Calculated properties

With harmonic transition-state theory on rev-vdW-DF2, we obtain for H* + BF* → B* + HF* on Ru(0001) (remark: this method missed its lab check on barriers) a log10(k_f/s⁻¹) at 200 °C, per site at unit coverages of -12.8, a log10(k_f/s⁻¹) at 300 °C, per site at unit coverages of -8.2, a log10(k_f/s⁻¹) at 400 °C, per site at unit coverages of -5.0 and a log10(k_rev/s⁻¹) at 300 °C, per site at unit coverages of 9.7. Calculations on Ga on Hf's site in HfZrO4 (Pc) (net spin 1 μB at charge -2 and 0 μB at charge -3) with HSE06 (remark: one charge is never the lowest (negative U); the same atoms are lower as another defect; such energies were too low in their lab check) yield an E_abs for electron photoemission to the conduction band from q = -3 (vertical) of 1.84 eV. Calculations on the etch step SF4(g) → F (on 1 Al) + SF3 (near the surface, with no covalent bond to it), where the SF3 is held as a cation (SF4 breaking its S-F bond) on clean α-Al2O3(0001) surface (supercell cross-section 1.37 nm²) with r2SCAN+rVV10 yield a position of the slab's highest filled level prior to reaction, with the vacuum level set to zero of -6.70 eV, a lowest unoccupied level of the slab relative to the vacuum level before reaction of -1.34 eV and a dipole change Δμ per cell along the outward surface normal (TS minus starting surface) of -0.05 e Å. Calculations on the reaction Si-F + HBr → Si-Br + HF of one molecule with one Si-F bond in fluorosilicate glass (SiOF) with 7 atomic percent fluorine (model composition Si36F8O68) (for one reaction site picked to give a low-energy transition state, where F bonded to 1 Si is displaced from Si bonded to 1 F and 3 O, breaking a 1.59 Å bond) with r2SCAN+rVV10 (remark: this method missed its lab check on reaction energies; the glass is a bond-switching model) yield a reaction free energy (25 °C, 1 bar of each gas, by-product in the gas phase) of 0.67 eV, a reaction free energy (400 °C, 1 bar of each gas, by-product in the gas phase) of 0.68 eV and a reaction free energy (900 °C, 1 bar of each gas, by-product in the gas phase) of 0.68 eV. With scalar-relativistic ωB97M-V, we obtain for a pair of neutral Na and Hg atoms in vacuum (lowest state found, impact parameter b = 0, vs. E_cm) (remark: not checked against measurements) a distance of closest approach at 1 eV of 2.277 Å, a distance of closest approach at 3 eV of 1.970 Å, a distance of closest approach at 10 eV of 1.621 Å, a distance of closest approach at 30 eV of 1.327 Å, a distance of closest approach at 100 eV of 1.033 Å and a distance of closest approach at 300 eV of 0.780 Å. With r2SCAN+rVV10//rev-vdW-DF2, we obtain for the reaction SiI3(a) → SiI2(a) + I(a) on IrSi(011), Si termination, b < a < c axis convention (remark: the same calculation in rev-vdW-DF2 missed its lab check; the saddle has no imaginary mode on a rigid slab) an activation energy (E_a) relative to the adsorbed reactant state of 0.01 eV. Calculations on a (31-41) twin in TiB2 (AlB2 prototype) with RPBE (remark: not checked against measurements) yield a γ_GB of 3.367 J/m². With rev-vdW-DF2, we obtain for a bilayer of GaSe-type Ga2SSe (Se-Ga-Ga-S from the bottom) on H-MoTe2 midway between AbA BccB and AbA CaaC stacking (stacking written from the bottom layer up, anion sites capitalized, lattice mismatch fully accommodated by strain) (remark: not checked against measurements) a change in electrostatic potential from the bottom vacuum to the top vacuum of -216.3 mV.